DFT results

compound, symmetry, case, theory, remark, E_vac − E_CBM [eV], lab value
indium(III) phosphide (InP), -, "(110) facet, slab thickness = 10.4 Å", mBEEF, -, 4.0, "electron affinity = 4.38 eV (single crystal, (110) face, photoelectric threshold minus gap)"
FH₃K₄(100) slab, I4/mmm, slab thickness = 11.0 Å, HSE06, -, 0.6, -
Hg₂SeTe₂Zn(010) slab, Cm, slab thickness = 8.8 Å, PBEsol+D3, -, 4.0, -
strontium dithionate (SrS₂O₆), -, "Cl incorporated on the S sublattice in a sheet, 25% Cl doping", LDA, doubtful, 5.7, -
AlNaPo₂(101) slab, I4/mcm, slab thickness = 5.3 Å, HSE06, -, 2.7, -
Hg2STe, I-42d, "(110) surface, 4.4 Å film", GGA-PBEsol, -, 4.0, -
PS₉Te₂Zr₆, -, "2D slab, distant pair", GGA-PBEsol, doubtful, 5.1, -
calcium dioxide (CaO₂), Pna2₁, "(100) facet, slab thickness = 14.0 Å", HSE06, -, 1.2, -
Y2OS2, P21/c, "(001) surface, 10.1 Å film", LDA, -, 3.8, -
PtS₂SnTe₂(110) slab, Imm2, slab thickness = 10.8 Å, N12, -, 4.6, -
Bi2Sb2S3Se3, Pmc21, "sheet, 1 layer", rVV10, doubtful, 4.9, -
ordered In₀.₅Ga₀.₅N, -, "(100) surface slab, film thickness ca. 8 Å, Miller–Bravais indices {11-20} in the hexagonal parent, Y substitution at the outermost In positions", vdW-DF3-opt2, -, 3.2, -
Bi₂In₂Sb₂Te₉, Cm, "2D slab, 1 ML", PBEsol+D3, -, 4.6, -
I₂KTl(112̄0) slab, R3̄m, slab thickness = 9.8 Å, r²SCAN, -, 2.0, -
LaN₂OTa(110) slab, Pmc2₁, slab thickness = 9.9 Å, r2SCAN+D3(BJ), -, 3.5, -
FeLiO₃(100) slab, Pnna, slab thickness = 9.5 Å, r2SCAN+rVV10, not the ground state, 6.9, -